Calculated properties

rhombohedral titanium vanadium molybdenum oxide TiV2MoO6 (R3, rhombohedral) was studied in r2SCAN+U, where its volume equals 10.7 Å³ per atom.
orthorhombic intermetallic CaCu2AgAl2 (Cmmm, orthorhombic) was studied in DFT-r2SCAN, where its width of hyperbolic range equals 0.00 eV and its mean interband ε2 from 800 to 2500 nm equals 32.
tetragonal Rh4Ca2Sb3As (P-4m2, tetragonal) was studied in DFT-r2SCAN, where its states at the Fermi level equals 0.56 per eV per atom.
orthorhombic intermetallic AgAl3 (Pmmn, orthorhombic) was studied in DFT-r2SCAN (remark: metallic, and in good metals electrons carry most of the heat), where its electronic thermal conductivity by Wiedemann Franz at 300 K equals 150 W/(m K), its bulk over shear modulus equals 1.91, its longitudinal sound speed equals 5.89 km/s, its transverse sound speed equals 3.27 km/s, its mean sound speed equals 3.64 km/s, its Debye temperature equals 429 K and its minimum lattice thermal conductivity equals 1.1 W/(m K).